First-principles data

crystal	case	functional	remark	bulk-referenced IP on the positive side of the polarization [eV]	depth of the bulk valence band maximum below the vacuum level of the negative polar face [eV]
polar o-phase (Pca21) Hf0.5Zr0.5O2 (011) film with 4 layers of metal ions and vacuum on both sides	polar c axis, layer-by-layer Hf/Zr ordering, coverage of 3 H2O on each face with 1 H⁺ relocated from the positive to the negative face, both per 37 Å²	one-shot HSE06 on r2SCAN+rVV10 orbitals and geometries	this method missed its lab check; sensitive to the arrangement of H; the k-mesh can miss a band edge	7.63	6.79